We ran PET-OMAD-S (machine-learned potential) on ZnCu<sub>2</sub>GeTe<sub>3</sub>S [Cm] (uniaxially strained by +2.4% along [010]) and found that its strain energy per atom is 3.011 meV/atom and its stress along the uniaxial loading direction (positive for tension) is 1.612 GPa.
We ran PET-OMAD-S+D3(BJ) (machine-learned potential) on S [C222<sub>1</sub>] (-0.75% biaxial strain parallel to (001)) and found that its strain energy per atom is 0.264 meV/atom and its avg. in-plane stress (+ = tension) is -0.279 GPa.
We ran PET-OMat-S (machine-learned potential) on GaIn<sub>3</sub>Sc<sub>4</sub>Sr<sub>4</sub> [I4mm] (uniaxially strained by -1% along [110]) and found that its strain energy per atom is 0.668 meV/atom and its stress along the uniaxial loading direction (positive for tension) is -0.619 GPa.
We ran PET-OMat-S (machine-learned potential) on Zn3MoN4 [Pmn21] (-2% biaxial strain in the (001) plane) and found that its strain energy per atom is 8.265 meV/atom and its avg. in-plane stress (+ = tension) is -5.354 GPa.